Simulation summary

According to LDA, Ge2STe (R3m) has a calculated widest gap near the Fermi level of 0.521 eV and a calculated gap between filled and empty levels of 0.521 eV.
According to r²SCAN+D3(BJ)-ATM, v_Mg× in MgGa₂GeN₄ (I4̄) (40-site supercell) has a calculated widest gap near the Fermi level of 1.680 eV and a calculated gap between filled and empty levels of 0.000 eV.
At the PBEsol level, N_O (site 2 of 5) in GeSiO₄ (C2) (1/24 substitution) shows a calculated widest gap near the Fermi level of 2.278 eV and a calculated gap between filled and empty levels of 0.695 eV.
According to PBEsol, Cd_Ga in YScGaN₃ (P3m1) (1/4 substitution) has a calculated widest gap near the Fermi level of 0.810 eV and a calculated gap between filled and empty levels of 0.000 eV.
At the PBE+D3(BJ) level, Hᵢ× in ScSb₃Se₄Te₂ (Cm) (30-site supercell) shows a calculated widest gap near the Fermi level of 0.467 eV and a calculated gap between filled and empty levels of 0.000 eV.
At the PBE level, In₂AlN₃ (P3m1) shows a calculated widest gap near the Fermi level of 0.223 eV and a calculated gap between filled and empty levels of 0.223 eV.
At the r²SCAN level, Ba_K in KLaTi₂O₆ (P4/mmm) (1/4 substitution) shows a calculated widest gap near the Fermi level of 2.525 eV and a calculated gap between filled and empty levels of 0.000 eV.
At the HSE06 level, Zr_Hf in a sheet of HfTiSe₄ (1/6 substitution) shows a calculated widest gap near the Fermi level of 0.660 eV and a calculated gap between filled and empty levels of 0.660 eV.
According to LDA, Zn_Mg× (site 2 of 3) in Mg₃Zn₅O₈ (Imm2) (32-site supercell) has a calculated widest gap near the Fermi level of 1.462 eV and a calculated gap between filled and empty levels of 1.462 eV.
According to LDA, a freestanding sheet of Li₄OI₂ has a calculated widest gap near the Fermi level of 4.382 eV and a calculated gap between filled and empty levels of 4.382 eV.
According to r²SCAN, B substituting for Si (site 3 of 4) in SnSi4C5 (P3m1) (1 in 12) has a calculated widest gap near the Fermi level of 1.505 eV and a calculated gap between filled and empty levels of 0.000 eV.
At the PBEsol level, N_O (4-fold site) in SnSiO₄ (P4̄2₁m) (6.25% N doping) shows a calculated widest gap near the Fermi level of 1.609 eV and a calculated gap between filled and empty levels of 0.068 eV.